[r2SCAN+rVV10] amorphous SiO2 of low density, reaction Si-O + H2O → Si-OH + H-O of one molecule with one Si-O bond, at one 1.61 Å bond picked as typical, with the attacked Si bonded to 4 O, and the leaving O to 2 Si at an angle of 146° to the bond, before the molecule comes (remark: the glass is a bond-switching model): Bader charge of the attacked Si = 3.26 e, Bader charge of the leaving O = -1.64 e
[r2SCAN+rVV10] a-SiCN:H (39 at.% H, Si36N22C28H54), reaction Si-CH3 + HCl → Si-Cl + CH4 of one molecule with one Si-CH3 bond, at one 1.87 Å bond picked for a low transition state, with the attacked Si bonded to 1 N and 3 C, and the leaving C to 3 H and 1 Si at angles of 111°, 111° and 112° to the bond, in the product (remark: the glass is a bond-switching model): Bader charge of the attacked Si = 2.89 e, Bader charge of the molecule's Cl = -0.78 e
[r2SCAN+rVV10] amorphous SiOCN with 11% H (modelled as Si40O40N18C10H14), reaction Si-N + H2O → Si-OH + H-N of one molecule with one Si-N bond, at one 1.76 Å bond picked as typical, with the attacked Si bonded to 2 O and 2 N, and the leaving N to 3 Si at angles of 119° and 124° to the bond, at the transition state (remark: the glass is a bond-switching model): Bader charge of the attacked Si = 3.18 e, Bader charge of the leaving N = -2.15 e, Bader charge of the molecule's O = -1.41 e, Bader charge of the transferred H = 0.56 e
[r2SCAN+rVV10] low-k organosilicate glass (SiCOH) with a 1:1 CH3:Si ratio (Si22C22O33H66 supercell), reaction Si-CH3 + HCl → Si-Cl + CH4 of one molecule with one Si-CH3 bond, at one 1.84 Å bond picked for a low transition state, with the attacked Si bonded to 3 O and 1 C, and the leaving C to 3 H and 1 Si at angles of 111°, 111° and 112° to the bond, at the transition state (remark: the glass is a bond-switching model): Bader charge of the attacked Si = 3.15 e, Bader charge of the leaving C = -0.43 e, Bader charge of the molecule's Cl = -0.72 e, Bader charge of the transferred H = 0.06 e
[r2SCAN+rVV10] porous OSG (SiCOH) with CH3/Si = 2/3 (Si27C18O45H54 cell), reaction Si-CH3 + HCl → Si-Cl + CH4 of one molecule with one Si-CH3 bond, at one 1.84 Å bond picked for a low transition state, with the attacked Si bonded to O at 1.62, O at 1.62, O at 1.63 and C at 1.84 Å, and the leaving C to 3 H and 1 Si at angles of 111°, 111° and 112° to the bond, in the product (remark: the glass is a bond-switching model): Bader charge of the attacked Si = 3.20 e, Bader charge of the molecule's Cl = -0.77 e
[r2SCAN+rVV10] hydrogenated amorphous silicon carbide (a-SiC:H, 42 at.% H, Si40C44H60 cell), reaction Si-CH3 + HF → Si-F + CH4 of one molecule with one Si-CH3 bond, at one 1.88 Å bond picked as typical, with the attacked Si bonded to 1 H and 3 C, and the leaving C to 3 H and 1 Si at angles of 109°, 111° and 115° to the bond, in the product (remark: the glass is a bond-switching model): Bader charge of the attacked Si = 2.88 e, Bader charge of the molecule's F = -0.87 e
[r2SCAN+rVV10] hydrogenated amorphous silicon nitride (SiN:H) with 20% H (modelled as Si44N62H26), reaction Si-N + CH3OH → Si-OCH3 + H-N of one molecule with one Si-N bond, at one 1.76 Å bond picked as typical, with the attacked Si bonded to 4 N, and the leaving N to 1 H and 2 Si at angles of 103° and 121° to the bond, at the transition state (remark: the glass is a bond-switching model; the attacked bond doesn't fully break): Bader charge of the attacked Si = 3.06 e, Bader charge of the leaving N = -1.91 e, Bader charge of the molecule's O = -1.25 e, Bader charge of the transferred H = 0.56 e
[r2SCAN+rVV10] CH2-bridged OSG (SiCOH) with CH2 at 25% of the bridging sites (modeled as Si32C16O48H32), reaction Si-C + NH3 → Si-NH2 + H-C of one molecule with one Si-C bond, at one 1.84 Å bond picked for a low product, with the attacked Si bonded to 3 O and 1 C, and the leaving C to 2 H and 2 Si at angles of 106°, 111° and 117° to the bond, before the molecule comes (remark: the glass is a bond-switching model): Bader charge of the attacked Si = 3.15 e, Bader charge of the leaving C = -1.39 e
[r2SCAN+rVV10] Al2SiO5 (amorphous), reaction Si-O + NH3 → Si-NH2 + H-O of one molecule with one Si-O bond, at one 1.57 Å bond picked as typical, with the attacked Si bonded to 4 O, and the leaving O to 1 Si and 1 Al at an angle of 162° to the bond, at the transition state (remark: a learned potential made the glass; other bonds change too; the attacked bond doesn't fully break): Bader charge of the attacked Si = 3.20 e, Bader charge of the leaving O = -1.52 e, Bader charge of the molecule's N = -1.54 e, Bader charge of the transferred H = 0.60 e
[r2SCAN+rVV10] Si42C10O64 model of amorphous silicon oxycarbide containing 9 at.% carbon and no hydrogen, reaction Si-O + H2O → Si-OH + H-O of one molecule with one Si-O bond, at one 1.67 Å bond picked for a low transition state, with the attacked Si bonded to 4 O, and the leaving O to 2 Si at an angle of 133° to the bond, with the molecule beside it, before it reacts (remark: the glass is a bond-switching model; other bonds change too): Bader charge of the attacked Si = 3.26 e, Bader charge of the leaving O = -1.61 e, Bader charge of the molecule's O = -1.32 e, Bader charge of the transferred H = 0.67 e
[r2SCAN+rVV10] silicon-rich hydrogenated amorphous silicon nitride (SiN:H) with 13% H (modelled as Si52N56H16), reaction Si-N + NH3 → Si-NH2 + H-N of one molecule with one Si-N bond, at one 1.75 Å bond picked for a low transition state, with the attacked Si bonded to 3 N and 1 Si, and the leaving N to 1 H and 2 Si at angles of 109° and 123° to the bond, before the molecule comes (remark: the glass is a bond-switching model): Bader charge of the attacked Si = 2.72 e, Bader charge of the leaving N = -1.97 e
[r2SCAN+rVV10] Si3N4 (amorphous), reaction Si-N + NH3 → Si-NH2 + H-N of one molecule with one Si-N bond, at one 1.74 Å bond picked as typical, with the attacked Si bonded to 4 N, and the leaving N to 3 Si at angles of 109° and 130° to the bond, at the transition state (remark: a learned potential made the glass; the attacked bond doesn't fully break; a higher saddle may lie on the way): Bader charge of the attacked Si = 3.10 e, Bader charge of the leaving N = -2.16 e, Bader charge of the molecule's N = -1.62 e, Bader charge of the transferred H = 0.49 e
[r2SCAN+rVV10] Si4O5N2 (amorphous), reaction Si-N + NH3 → Si-NH2 + H-N of one molecule with one Si-N bond, at one 1.84 Å bond picked for a low transition state and for a low product, with the attacked Si bonded to 3 O and 1 N, and the leaving N to 3 Si at angles of 110° and 142° to the bond, before the molecule comes (remark: a learned potential made the glass): Bader charge of the attacked Si = 3.19 e, Bader charge of the leaving N = -2.26 e
[r2SCAN+rVV10] organosilicate glass (SiCOH) with one methyl group to three Si (modelled as Si30C10O55H30), reaction Si-CH3 + H2 → Si-H + CH4 of one molecule with one Si-CH3 bond, at one 1.84 Å bond picked for a low transition state, with the attacked Si bonded to 3 O and 1 C, and the leaving C to 3 H and 1 Si at angles of 109°, 110° and 115° to the bond, before the molecule comes (remark: the glass is a bond-switching model): Bader charge of the attacked Si = 3.15 e, Bader charge of the leaving C = -0.76 e
[r2SCAN+rVV10] fluorosilicate glass (SiOF) with 7% F (modelled as Si36F8O68), reaction Si-F + HF → Si-F + HF of one molecule with one Si-F bond, at one 1.58 Å bond picked for a low transition state, with the attacked Si bonded to F at 1.58, O at 1.60, O at 1.61 and O at 1.61 Å, and the leaving F to Si at 1.58 Å, the 1st of 2 such, at the transition state (remark: the glass is a bond-switching model): Bader charge of the attacked Si = 3.27 e, Bader charge of the leaving F = -0.79 e, Bader charge of the molecule's F = -0.80 e, Bader charge of the transferred H = 0.73 e
[r2SCAN+rVV10] a-SiCN:H (21 at.% H, Si46N32C26H28), reaction Si-N + NH3 → Si-NH2 + H-N of one molecule with one Si-N bond, at one 1.84 Å bond picked for a low transition state, with the attacked Si bonded to 1 N and 3 C, and the leaving N to 3 Si at angles of 84° and 132° to the bond, at the transition state (remark: the glass is a bond-switching model): Bader charge of the attacked Si = 2.77 e, Bader charge of the leaving N = -2.15 e, Bader charge of the molecule's N = -1.50 e, Bader charge of the transferred H = 0.50 e